Q: What does DFT-r2SCAN give for InSbSeTe2 [Cm] (remark: doubtful: it includes the strain energy of another functional's geometry)?
A: The E_f is -0.29 eV atom⁻¹.

Task: estimate the PET-OMAD-S (machine-learned potential) result for GePt2SiTi2 [P-4m2].
Answer: E_f -0.94 eV atom⁻¹

Q: What does DFT-PBE give for Al3AsP2 [I-4m2]?
A: The E_f is -0.62 eV atom⁻¹.

Task: estimate the PET-MAD-S 1.6 (machine-learned potential) result for GaInN3Sc [C2/c].
Answer: E_f -0.73 eV atom⁻¹